DFT results

Formula, Symmetry, Theory, Remark, net spin moment [μ_B/atom]
Cu₅AgS₄, No. 8, r²SCAN, the magnetic order is undecided, 0.13
Al₃Mg₂Ba, No. 191, GGA-PBEsol, -, 0.00
In₅N₃, No. 156, r2SCAN+rVV10, -, 0.00
K7Li3Au2, Amm2, r²SCAN, -, 0.00
GaNH₂F₂, No. 63, r2SCAN+rVV10, -, 0.00
Pb₂Hg₂AuNa₃, No. 12, r²SCAN, -, 0.00
GaYSe₃, No. 36, HSE06+D3, -, 0.00
B1 magnesium selenide, -, r²SCAN, -, 0.00
CdSnTeO6, P312, r2SCAN+rVV10, -, 0.00
PdLi₄H₄, No. 166, r²SCAN, -, 0.00
BeSiF₆, No. 148, r2SCAN+rVV10, -, 0.00
AgBTe₂, No. 122, r2SCAN+rVV10, -, 0.00
CaRe₂O₈ (calcium perrhenate), No. 164, r²SCAN, -, 0.00
BeP₂O₆ (beryllium polyphosphate), No. 96, r²SCAN, -, 0.00
PbGeTe2, R3m, r2SCAN+rVV10, -, 0.00
In2SbTe, P4/mmm, r2SCAN+rVV10, -, 0.00
NaK₂H₃, No. 164, r2SCAN+rVV10, -, 0.00
Pd₃Lu₂Ca, No. 123, r²SCAN, -, 0.00
Al₂ZnLi₂O₅, No. 4, r²SCAN, -, 0.00
CdBiO₂Cl, No. 11, r2SCAN+D4, -, 0.00
SnLaSbO₆, No. 146, HSE, -, 0.00
MnNiPo₂O₆, No. 146, r2SCAN+U, -, 0.30
PbBa₂TlO₆, No. 148, r²SCAN, -, 0.00
KZnSO₄Cl, No. 4, r²SCAN, -, 0.00